Simulation summary

HSE06 predicts that Hf₂ON₂ (P1) has a calculated direct gap Eg^dir of 3.27 eV and a calculated band gap in the presence of spin-orbit coupling of 3.05 eV. PBEsol gives TaNbGeSi3 (P4mm) an elastic shear modulus of 138 GPa and a tensile modulus of 330 GPa. r²SCAN+rVV10 predicts that CdIn₂SnP₄ (P4̄2m) (temperature: 300) has a κL along the highest-κ direction at 300 K (r2SCAN, BTE) of 26.98 W/m·K, an isotopically pure average lattice thermal conductivity at 300 K (r2SCAN, BTE) of 27.11 W/m·K, a four-phonon contribution to the total scattering rate of heat-carrying phonons at 300 K (BTE, r2SCAN) of 24.8 %, a thermal-conductivity-weighted median phonon mean free path at 300 K from r2SCAN BTE calculations of 315.5 nm, a lattice thermal conductivity along the a axis at 300 K from the Boltzmann transport equation with r2SCAN of 25.18 W/m·K and a b-axis lattice thermal conductivity at 300 K from the Boltzmann transport equation with r2SCAN of 25.18 W/m·K. r²SCAN+rVV10 predicts that SbNOF₆ (P1̄) has an E_f of -1.93 eV atom⁻¹. r2SCAN gives Zr₅Al₃N (P6₃/mcm) a bulk modulus B0 of 120 GPa. r2SCAN gives a (012)-oriented surface of YBi₁₅O₂₄ (Pm) a surface energy per unit area of 0.41 J m-2. HSE06 gives strontium peroxide (Pa3̄) a calculated direct gap Eg^dir of 5.20 eV. strained cells' levels (r²SCAN, without spin-orbit coupling) predicts that MgZn₂N₂ (P3̄m1) has a CBM deformation potential E_def of 3.8 eV. HSE06 predicts that In₂SiCl₆ (Fm3̄m) has a calculated energy band gap of 2.93 eV. G0W0 from r²SCAN gives HfTiN₂ (R3̄m) a G0W0 electron lifetime at 2 eV of 3.4 fs, an inelastic mean free path (IMFP) of 2 eV electrons from G₀W₀ of 1.3 nm, an inelastic mean free path (IMFP) of 5 eV electrons from G₀W₀ of 0.7 nm, a G0W0 hole lifetime at 2 eV of 4.2 fs and a hot-hole inelastic mean free path λh at 2 eV from one-shot GW of 3.6 nm. r²SCANh gives aluminum orthovanadate (C2/m) a high-frequency dielectric constant ε∞ of 4.40, a min. optical phonon freq. (Γ point) of 141 cm^-1, a highest zone-centre phonon wavenumber with the longitudinal-optical (LO) correction of 1107 cm^-1, a static birefringence Δn(0) of 2.15 and a wavenumber of the lowest infrared-active vibration of 215 cm^-1. r²SCAN+U predicts that a (110)-oriented surface of LiFe₂GaRh₂O₈ (P4₃2₁2) has a surface energy per unit area of 1.62 J m-2. r²SCAN+U predicts that KNiO₂ (Pmmn) has a net magnetization of 0.00 μB per atom. r²SCAN+rVV10 gives Li2BiSbSe4 (P21/m) a net magnetization of 0.00 μB per atom. r2SCAN gives TiW₈Bi (I4/mmm) (no spin) an E_f of -0.01 eV atom⁻¹. anisotropic Eliashberg theory in r²SCAN gives Tc₉Ni (Amm2) (spin-orbit: if heavy) an anisotropic Eliashberg Tc with the r2SCAN functional (incl. SOC correction, if any) of 13.5 K. Boltzmann transport at a constant relaxation time (r²SCAN's bands fitted to HSE06's, with spin-orbit coupling) gives CdZnAs₂ (Pca2₁) (temperature: 600, bands: hse06, doping: 19) a Seebeck coefficient at 600 K and an electron concentration of 10¹⁹ cm⁻³ in the constant relaxation time approximation of -355 uV/K, a m*_cond (10¹⁹ electrons/cm³, 600 K) of 0.24 mₑ, a Nv*K* (n-type, 10¹⁹ cm⁻³, 600 K) of 5.9, a maximum n-type power factor at 600 K (τ = 10 fs) of 33.1 μW/(cm K²), a peak thermoelectric power factor (PF) for electrons along the most favorable axis at 600 K with a constant relaxation time of 10 fs of 41.1 μW/(cm K²) and a peak σS² along the most favorable axis relative to σS² along the least favorable axis at equal n-type doping (600 K) of 2.1. r²SCAN+U gives MgNiMnF₆ (P4̄2₁m) a bulk modulus B0 of 107 GPa. r2SCAN predicts that CaMg2P2 (P-3m1) has an E_f of -1.15 eV atom⁻¹. r2SCAN predicts that the (201) surface of Zr6InSb (Pm-3) has a surface energy per unit area of 1.53 J m-2. r²SCAN+rVV10 predicts that HgCdS₂ (P4̄m2) has a bulk modulus B0 of 62 GPa. r²SCAN, from the optical spectrum predicts that Ti₁₀O₁₃N₃ (Cm) has a Drude plasma frequency of 2.77 eV. HSE06 predicts that GeS (R-3m) has a calculated energy band gap of 0.48 eV. Measurements on GeS (Pnma) find a band gap of 1.8 eV (300 K). r²SCAN+rVV10 gives In4Bi3 (I-43d) a density of 8.85 g/cc, a cohesive energy (E_coh) of 2.59 eV atom⁻¹ and a total DOS at the Fermi energy of 0.55 per eV per atom.